First-principles data

Task: estimate the PET-OMat-S (machine-learned potential) result for In2AsSb2P5 (space group I-4m2) (remark: doubtful: it relaxed to a cell whose proportions differ from the given one's by over 8%; without LO-TO splitting).
Answer: highest phonon wavenumber at q = 0 (without LO–TO splitting) 284 cm⁻¹